Computed values

r2SCAN+rVV10 run on amorphous Si55H45 at 1.650 g/cm³ (remark: a learned potential made the glass) finished: c_v (harmonic, 500 K) = 1.18 J/(g K), c_v (harmonic, 600 K) = 1.24 J/(g K)
r2SCAN+rVV10 run on amorphous BZrAlSiOxNy (B:Zr:Al:Si = 66:16:13:5, O:N = 62:38) (remark: a learned potential made the glass) finished: c_v (harmonic, 500 K) = 0.924 J/(g K), c_v (harmonic, 600 K) = 0.996 J/(g K)
r2SCAN+rVV10 run on amorphous Ge₁₉S₁₇Sb₃₆Te₂₈ (remark: a learned potential made the glass) finished: c_v (harmonic, 500 K) = 0.248 J/(g K), c_v (harmonic, 600 K) = 0.250 J/(g K)
r2SCAN+rVV10 run on amorphous Sb16Ge9Se75 (remark: a learned potential made the glass) finished: c_v (harmonic, 100 K) = 0.213 J/(g K), c_v (harmonic, 150 K) = 0.248 J/(g K), c_v (harmonic, 200 K) = 0.265 J/(g K), c_v (harmonic, 250 K) = 0.274 J/(g K), c_v (harmonic, 300 K) = 0.280 J/(g K), c_v (harmonic, 400 K) = 0.285 J/(g K)